Simulation summary

[r²SCAN] Sc4Rh2PdIn (No. 166): formation energy per atom = -0.83 eV per atom
[r²SCAN] ScCuGa (No. 12): formation energy per atom = -0.53 eV per atom